Calculated properties

Compound & Case & Functional & Remark & Result \\
\hline
free-standing HfO$_{2}$ slab (parent phase: polar orthorhombic Pca21, orientation: (011), cation layers: 8) & polar axis c, with 1 × (O²⁻ added on the positive face and O²⁻ taken off on the negative face) per 37 Å² cell & r2SCAN+rVV10 & not checked against measurements; it may have no barrier to the lower form; only metastable & mean bond length in cation layer 7 (counted from the polarization's positive face) 2.114 Å; mean bond length in cation layer 8 (counted from the polarization's positive face) 2.043 Å \\
oxygen vacancy in amorphous indium–gallium oxide (In:Ga atomic ratio 1:2) & 180-atom sample no. 6 & r2SCAN + transition-state theory & a learned potential made the glass; not checked against measurements; corrected for the glass's own relaxation & activation energy of the defect's diffusivity (charge +2, 100 to 400 °C) 1.64 eV; log10 of the diffusivity's Arrhenius prefactor in cm²/s (charge +2, 100 to 400 °C) 0.0 \\
single Ca vacancy at the Ca-terminated CaSi(010) surface (CrB type) & ideal cut, lowest-energy termination & r²SCAN & not checked against measurements; uses lower magnetic states in which it wasn't relaxed & Vineyard attempt frequency (across [001]) 10 THz; magnitude of the saddle's imaginary frequency (across [001]) 2.0 THz \\
an adlayer of atomic N on Si-terminated NbSi2(10-12) & 1.53 nm² cell & rev-vdW-DF2 & the surface itself rearranges & work function (11.7 per nm²) 4.92 eV; mean Bader charge per adsorbate (11.7 per nm²) -1.98 e \\
clean Si(001)-(2×1) surface with Ge as the topmost atomic layer & reaction In (adatom) + Ge (top layer) → In (top layer) + Ge (adatom) (an adatom's exchange into the top layer), 2.36 nm² cell & r2SCAN+rVV10 & not checked against measurements; its electronic state is in doubt & activation barrier 1.58 eV; reverse barrier 0.48 eV \\
amorphous In-Ga-Zn-O (In:Ga:Zn = 3:1:1) & In atom (bonded to 4 O; to 5 O without the defect; 2.64 Å from the defect) at an O vacancy (charge 0; the missing O was bonded to 2 In and 1 Ga; nearest metals Ga at 1.6 Å, In at 1.9 Å, In at 2.6 Å, In at 3.5 Å and In at 3.7 Å) & r²SCAN & such values missed their lab check, which had only other elements; a learned potential made the glass; it may ionize in a larger cell & quadrupole coupling C_Q of ¹¹⁵In 390 MHz; field-gradient asymmetry η 0.29 \\
wurtzite cadmium(II) sulfide & Cu on the Cd site & HSE & a charge may not be stable; a lower state may be missing; this method missed its lab check on levels & zero phonon line (electron capture at charge 0) 1.20 eV; relaxation energy (electron capture at charge 0) 0.27 eV; mean phonon energy (electron capture at charge 0) 28 meV; lower bound on the Huang Rhys factor (electron capture at charge 0) 9.5; classical barrier to nonradiative capture (electron capture at charge 0) 0.81 eV; emission peak if radiative (electron capture at charge 0) 0.93 eV \\
an isolated pair of neutral Na and Ni atoms & lowest electronic state found, head-on collision, by centre-of-mass energy & scalar-relativistic MP2 & not checked against measurements; less sure, as one determinant describes the pair poorly & distance of closest approach (at 30 eV) 1.091 Å \\
van der Waals heterostructure of monolayer ZrSe$_{2}$ on polar monolayer Ga$_{2}$Se$_{3}$ (α-In$_{2}$Se$_{3}$ structure) & 1×1 on 1×1 cells, the polar layer strained to fit, the polar layer's dipole towards ZrSe2, which lies on its fourfold side & rev-vdW-DF2 & not checked against measurements; rough, as the gap is nearly or fully closed & valence band offset (ZrSe2's edge minus the polar layer's) -0.403 eV; valence band edge of ZrSe2 relative to the vacuum below the polar layer -6.500 eV; conduction band edge of ZrSe2 relative to the vacuum below the polar layer -6.098 eV \\
single aluminum adatom on the aluminum/ruthenium-terminated (112) face of Os$_{2}$Al$_{3}$-structured Ru$_{2}$Al$_{3}$ & ideal cut, lowest-energy termination & r²SCAN & this method missed its lab check on pure metals' adatoms; a lower path may exist; uses lower magnetic states in which it wasn't relaxed; this ideal face wouldn't be stable in equilibrium & migration barrier (across [-110]) 1.71 eV \\
gas-phase DEA reaction SiHBr$_{2}$I + e⁻ → SiHBr$_{2}$ + I⁻ & - & B2GP-PLYP-D3(BJ)//ωB97X-D3(BJ) & not checked against measurements & thermochemical threshold energy at 0 K 0.13 eV \\
an interstitial O2 molecule in amorphous In-Ga-Zn oxide (In:Ga:Zn = 5:1:6) & at a site beside a void where it rests at charge 0 as a triplet O2 molecule, with O bonded to no metal, and O bonded to no metal, Fermi level at the conduction band minimum, against O2 gas & r²SCAN & a learned potential made the glass; not checked against measurements, and a related check on crystals missed; without dispersion; one site in one model & formation energy (charge 0) 0.31 eV; formation energy (charge -1) -0.09 eV \\